Computed values

Task: estimate the HSE06 result for C replacing As in chalcopyrite cadmium silicon arsenide.
Answer: E(0/−) - E_VBM 0.02 eV and E_CBM - E(0/−) 1.41 eV

Q: What does HSE06 give for an Ag3Ge3P6Sn2(110) slab [I-43m, no. 217] (terminated by a half-occupied layer of Ag over Ge2P3, from the bulk band edges)?
A: The electron affinity is 4.60 eV.

Q: What does r2SCAN+rVV10 with HSE06 band edges give for Hf replacing Ge in α-germanium telluride (in the growth that favours it most) (remark: further charges may be stable)?
A: The formation energy (charge +2, Fermi level at VBM) is 1.18 eV, the formation energy (charge +1, Fermi level at VBM) is 1.90 eV and the formation energy (charge 0, Fermi level at VBM) is 2.63 eV.

Q: What does r2SCAN give for a GeLiO5Ta(11-2) slab [C2/c, no. 15] (terminated by O over O and Li, from the bulk band edges)?
A: The VBM depth below vacuum is 7.94 eV.

Task: estimate the r2SCAN with HSE06 band edges result for an interstitial H atom in InMg2N4P [Pmn21, no. 31] (in the growth that favours it most).
Answer: formation energy for EF in the middle of the band gap 1.05 eV

Q: What does r2SCAN give for a defect pair of an O vacancy and F replacing O in α-tin monoxide?
A: The E(3+/+) - E_VBM is -0.06 eV.

Q: What does HSE06 give for the (110) surface of Ca4GeSe5 [I4] (ending in half a plane of GeSe over CaSe, from the bulk band edges)?
A: The electron affinity is 2.64 eV.

Task: estimate the r2SCAN with HSE06 band edges result for Tm replacing La in lanthanum oxyselenide [P-3m1, no. 164].
Answer: FWHM at room temperature of the luminescence from hole capture by a centre of charge -1 0.50 eV